HSE06 at r2SCAN's lattice run on diamond cubic silicon (space group Fd-3m), substitutional Se neighboring H at an interstitial site (Se_Si–H_i), charge state +1, C_3v symmetry finished: d(H–Si) at the defect (64-atom host supercell, 1 k-point) = 1.526 angstrom
r2SCAN run on HfSiO4 (space group I41/amd), Si on Hf's site next to interstitial H, charge -1, C1 symmetry finished: H–Si bond length at the defect = 1.393 angstrom, net spin magnetic moment = 0 μB
r2SCAN run on low quartz (silica), Zr substituting for Si neighboring H at an interstitial site (Zr_Si–H_i), q = -1, point group C1 finished: d(H–Si) at the defect (72-atom host supercell, 1 k-point) = 1.723 angstrom, net spin magnetic moment = 0 μB